First-principles data

| Crystal | Symmetry | Method | Remark | E_mix (ref. SrTiO₃ and BaTiO₃, both Pm3̄m) [meV/atom] |
|---|---|---|---|---|
| ordered Ba₀.₅Sr₀.₅TiO₃ | Fm3̄m | PET-OMAD-S (machine-learned potential) | doubtful: the cell and its end members may not have kept one structure | 6.448 |